Calculations on free carriers (electrons) in cubic NiP2 (space group Pa-3) with HSE06 + spin-orbit coupling yield a Seebeck coefficient at 600 K (doping 1e+18 per cm³) of 111 μV/K, a Seebeck coefficient at 600 K (doping 1e+19 per cm³) of 106 μV/K, a Seebeck coefficient at 600 K (doping 1e+20 per cm³) of 44 μV/K and a Seebeck coefficient at 600 K (doping 1e+21 per cm³) of -83 μV/K.
Calculations on La3AuSiSe7 (space group P63) with r2SCAN and r2SCAN+rVV10 yield an electronic permittivity of 7.88, an ionic permittivity of 7.33, a refractive index of 2.81, a birefringence of 0.067, a reflectance below the gap of 0.225 and an electronic polarisability of 51.2 Å³ per formula unit.